First-principles data

When SiH2Cl2 on As-S-dimer-terminated GaAs(100) with (2×2) periodicity (coverage 0.78 per nm², intact) is calculated with r²SCAN+rVV10 (remark: not checked against measurements), the energy of adsorption, negative when adsorption is favorable is -0.53 eV. We ran r²SCAN-D4//ωB97X-D3(BJ) on the gas-phase dissociative ionization e⁻ + SeCl(NEt2) → SeCl⁺ + NEt2 + 2 e⁻ (remark: not checked against measurements) and found that its thermodynamic energy threshold E_thr at 0 K is 11.41 eV. We ran LAK on r²SCAN geometries on a Zn atom (bonded to 4 O; 3.92 Å from the defect) at interstitial H (charge -1; as a hydroxyl; nearest metals Zn at 2.3 Å, Zn at 2.4 Å, Zn at 2.7 Å, In at 2.7 Å and In at 3.0 Å) in amorphous ternary oxide containing indium and zinc in a mole ratio of 2 to 1 (remark: such values missed their lab check; a learned potential made the glass; it may ionize in a larger cell; metals trap two of the electrons, and in HSE06 such forms are almost never as stable as charge +1) and found that its ⁶⁷Zn quadrupole coupling constant (C_Q) is -16.0 MHz. When the gas-phase oxygen transfer Ir(Me-amd)(CO)2 + N2O → IrO(Me-amd)(CO)2 + N2 (Me-amd: N,N'-dimethylacetamidinate) is calculated with ωB97X-D3(BJ), the Hirshfeld charge of Ir in the first reactant is 0.06 e, the separation between the N and O atoms of the second reactant's reacting bond is 1.18 Å, the Mayer's bond order for the reacting nitrogen-oxygen bond in the second-listed reactant is 1.74 and the Hirshfeld charge of the reacting N atom in the second reactant is 0.22 e. We ran PW6B95-D3(BJ)//ωB97X-D3(BJ) on the reactant complex of the gas-phase abstraction Ru(cymene)(chd) + OH → Ru(cyclo[C(CH(CH2)(CH3))CHCHC(CH3)CHCH])(chd) + H2O (doublet; chd: 1,3-cyclohexadiene, cymene: p-cymene) (remark: not checked against measurements) and found that its relative enthalpy at 298 K (vs. separated reactants) is -124.9 kJ mol⁻¹. We ran HISS on P_In point defect near the interface of a coherent In0.5Ga0.5As epilayer on InP(001) (3.8 Å into the InP from interface 1, at a site bonded to 4 P) (remark: one site in one model; the same calculation in HSE06 missed its lab check) and found that its ε(+2/+1) − E_VBM, In0.5Ga0.5As is 0.56 eV and its ε(+1/0) − E_VBM, In0.5Ga0.5As is 0.69 eV. We ran LC-ωPBE-D3(BJ)/SMD//B3LYP-D4 on NH4⁺-assisted cleavage by F⁻ of the Si–Ge bond in a SiH(GeH3)(OH)-GeH3 cluster representing SiGe in water (3 further explicit waters, etchant at 1 mol/L, its parts already together, associative path) (remark: this method missed its lab check; no saddle was found, so a constrained structure stands in for it) and found that its Gibbs free energy of the first transition state (Si-F bond formation) relative to the separated reactants at 25 °C is 36.6 kJ mol⁻¹. We ran r²SCAN+rVV10 on r²SCAN geometries on interstitial Y in amorphous SiOCN containing 11% H (charge +2, Fermi level at mid-gap, mean over cells' lowest sites) (remark: not checked against measurements; the glass is a bond-switching model) and found that its heat of solution relative to bulk Y is -0.15 eV and its E_sol vs. isolated Y atom is -4.49 eV. When the gas-phase abstraction pathway from Zn(C2H5)2 + NH2 to Zn(CH3CH)(C2H5) + NH3 is calculated with PW6B95-D3(BJ)//ωB97X-D3(BJ) (remark: the same calculation in ωB97M-V missed its lab check on activation energies), the doublet TS enthalpy relative to isolated reactants (T = 298 K) is 10.8 kJ mol⁻¹. We ran RPBE//r²SCAN+rVV10 on fluorinated anatase TiO2(101), with 5.2 terminal F and 5.2 bridging F per nm², after adsorbing 3.4 HF per nm² (1.16 nm² cell) (remark: a rebuilt layer, which a real surface needn't reach) and found that its modification-induced vacuum level shift, measured against the potential deep inside the slab is -0.16 eV. We ran optB88-vdW//rev-vdW-DF2 on the reaction CH3OH* → CH3O* + H* on Mo(321) precovered with 2.4 (Cp) per nm² (1.67 nm² cell) (remark: not checked against measurements; the layer has a lower arrangement that the search missed) and found that its reaction energy relative to isolated adsorbed species, without coadsorbate interactions is -1.71 eV. When CHCHC* → CHC* + CH* on Si-terminated Mo5Si3(110) is calculated with harmonic transition-state theory on rev-vdW-DF2 (remark: this method missed its lab check on barriers), the decadic logarithm of the forward rate coefficient in s⁻¹ at 200 °C is 4.9, the decadic logarithm of the forward rate coefficient in s⁻¹ at 300 °C is 6.3, the decadic logarithm of the forward rate coefficient in s⁻¹ at 400 °C is 7.4 and the log10(k_rev/s⁻¹) at 300 °C, per site at unit coverages is 5.5. We ran one-shot HSE06 on r²SCAN+rVV10 orbitals and geometries on a substrate-free Hf0.5Zr0.5O2 film 8 cation layers thick, cut parallel to the (011) plane of the monoclinic P21/c crystal (Hf and Zr in alternate planes, with 3 × (O added as a peroxide) on each face per 38 Å² cell) (remark: not checked against measurements) and found that its specific surface energy (mean of both faces, relative to the crystal and free O2 at 0 K) is 2.46 J/m^2, its E_form from bulk monoclinic P21/c and free molecular O2 at 0 K is 722.1 meV per cation, its adsorption energy per O atom as peroxide, relative to the bare film and O2 (negative if favorable) is 0.716 eV and its Δ(E_vac − E_VBM) relative to the bare film (bulk VBM, mean of the two faces) is 1.77 eV. We ran rev-vdW-DF2 on the band of the symmetric C-H stretch of CH3 bonded to Si (3 modes per cell) at the reacting site after the step O-H* + SiMe3(NMe2) → O-SiMe3* + HNMe2 on OH/Si(111) at 1 ML coverage (one OH atop each surface Si) (1.2 nm² cell) (remark: not checked against measurements; an idealized termination; the product may have lower forms) and found that its integrated IR absorption intensity per cell, polarised along the surface normal is 10 km/mol. When cleavage on the (010) plane of ZrSi2 (Cmcm) (C49 structure, axes c < a < b, with a stepped cut in a cell of 3.67 × 7.37 Å) is calculated with PBEsol on rescaled r²SCAN geometries (remark: not checked against measurements), the relaxed W_sep (two-surface total, lowest-energy r2SCAN geometry found) is 3.56 J/m^2. When an O atom (neighbours Ga at 1.89 Å (which has 4 O), Ga at 1.93 Å (4 O), Ga at 1.94 Å (4 O); 2.22 Å from the defect) at an O vacancy (charge +2; the missing O was bonded to 3 Ga; nearest metals Ga at 2.2 Å, Ga at 2.3 Å, Ga at 2.4 Å, Ga at 2.9 Å and Ga at 3.3 Å) in amorphous ternary oxide containing gallium and zinc in a mole ratio of 5 to 1 (1 eV broadening, energy scale calibrated to ZnO's measured peak) is calculated with LAK with a full core hole on r²SCAN geometries (remark: not checked against measurements; a learned potential made the glass), the O K-edge σ_abs at peak 1 of 2 is 1.52 Mb and the peak absorption cross section at the oxygen K edge (2nd peak out of 2) is 0.40 Mb.